Calculated properties

Zr₂Pt₂GaSb (#122) (at 1 GPa) was studied in r²SCAN (remark: without LO-TO splitting), where its top optical phonon equals 238 cm⁻¹.

Within HSE, L12 VRh₃ (+2.4% uniaxial strain along [001]) is found to have a lowest optical phonon at the zone centre (negative if imaginary) of 92.04 cm⁻¹.